Q: What does r²SCAN give for monoclinic BiSb2As5Te6 [No. 6]?
A: The alloy formation enthalpy from the Pm parent compounds Bi3As5Te6 and Sb3As5Te6 is 5.513 meV/atom.